Computed values

Crystal  Space group  Case  Functional  Remark  Result
GeNb5  Cmmm  (110)-oriented surface, a half layer of Ge termination above Nb  r²SCAN  -  vacuum work function 4.28 eV
pseudowollastonite-type O3SiSr  -  H interstitial defect  HSE06  -  (+/−) thermodynamic transition level above the valence band edge 4.37 eV; (+/−) thermodynamic transition level below the conduction band edge 2.05 eV
thiospinel CoRh2S4  -  (110)-oriented surface, CoRhS2 termination above S, from the bulk band edges  r²SCAN  -  electron affinity 5.18 eV
PbZrF6  Cmme  (001) surface, ending in Pb over 4 F, from the bulk band edges  HSE06  -  electron affinity 0.33 eV
GaInO4Zn  P2/m  substitutional Mg impurity at the Zn site adjacent to a Ga vacancy defect, ordered alloy phase  HSE06  v_Ga can rearrange into a lower defect  binding energy of the complex for (Mg_Zn–Vac_Ga) (q = -3) formed from Mg_Zn (q = 0) + Vac_Ga (q = -3) (> 0 is attractive) 0.01 eV
Au2BaO8Sr4  I4/mmm  substitutional Li impurity at the Sr site  r2SCAN with HSE06 band edges  further charges may be stable  number of unpaired electrons in the 0 charge state 1; number of unpaired electrons in the -1 charge state 0.00
C11H10Cu2I2N2S  P-1  Si on N's site, site 2i at 0.13 0.42 0.38, in equilibrium with the phases into which the crystal would decompose  r2SCAN+rVV10 with HSE06 band edges  -  formation energy at the VBM for charge state -1 4.53 eV
La2O7Zr2  C2/m  (111)-oriented surface, O termination above O and La  r²SCAN  -  energy of occupied surface states above the valence band maximum 0.12 eV; onset of empty surface states below the bulk CB edge 0.17 eV; mean of the two principal surface stresses (tension positive) 0.1 N/m
BiIrO8Sc2  Cmmm  (010)-oriented surface, 2 O termination above BiSc2IrO4  r²SCAN  -  energy of occupied surface states above the valence band maximum 0.28 eV; mean of the two principal surface stresses (tension positive) 1.0 N/m
Mg2S3Zn  Cc  S vacancy defect, position 4a, x/a = 0.38, y/b = 0.08, z/c = 0.13  r2SCAN with HSE06 band edges  -  (2+/0) thermodynamic transition level above the valence band edge 2.20 eV; (2+/0) thermodynamic transition level below the conduction band edge 1.90 eV; (0/−) thermodynamic transition level above the valence band edge 3.72 eV; (0/−) thermodynamic transition level below the conduction band edge 0.38 eV; (−/2−) thermodynamic transition level above the valence band edge 3.97 eV; (−/2−) thermodynamic transition level below the conduction band edge 0.13 eV
Hf2N2S  Immm  interstitial N  r2SCAN with HSE06 band edges  -  no-phonon line energy for electron trapping by the defect in charge state 0 2.18 eV; Franck–Condon shift for electron capture at charge 0 0.55 eV; avg. phonon energy (e⁻ capture at q = 0) 64 meV; lower bound on the electron–phonon coupling strength (Huang–Rhys S) for electron capture at defect charge 0 8.5; classical electron capture barrier ΔEb (initial charge 0) 1.22 eV; Eem (radiative e⁻ capture, initial charge 0) 1.63 eV
antimonselite (Sb2Se3)  -  substitutional O impurity at the Se site, 4c site (0.21, 0.25, 0.31)  r2SCAN+rVV10 with HSE06 band edges  further charges may be stable  (0/2−) thermodynamic transition level above the valence band edge 1.28 eV; (0/2−) thermodynamic transition level below the conduction band edge 0.12 eV
O4SrY2  Pnma  Y interstitial  DD-RSH-CAM  -  (0/2−) thermodynamic transition level above the valence band edge 6.57 eV; (0/2−) thermodynamic transition level below the conduction band edge 0.24 eV; (2−/3−) thermodynamic transition level above the valence band edge 6.77 eV; (2−/3−) thermodynamic transition level below the conduction band edge 0.04 eV
CRu2Si2Y2  C2/m  (100)-oriented surface, a half layer of C termination above Y  r²SCAN  -  vacuum work function 2.93 eV
NaTa3O8  Ibam  self-trapped hole  r²SCAN  -  polaron stabilization energy 0.47 eV; trap level above the valence band edge 1.79 eV; lattice distortion energy 1.32 eV; hopping barrier 0.25 eV
olivine-type GeMg2Se4  -  Ge-on-Mg antisite defect, lattice site 4a (0 0 0), growth environment most favourable for its incorporation  r2SCAN with HSE06 band edges  further charges may be stable  formation energy at the VBM for charge state +2 -0.88 eV; formation energy at the VBM for charge state +1 -0.40 eV; formation energy at the VBM for charge state 0 0.47 eV